Computed values

Within r2SCAN+U, barbosalite (Fe3(PO4)2(OH)2) is found to have an elastic constant (C46) of -1.6 GPa.